Calculated properties

Calculations on Mg3In4Sn4 in C2/m with r2SCAN yield a compression modulus of 45 GPa.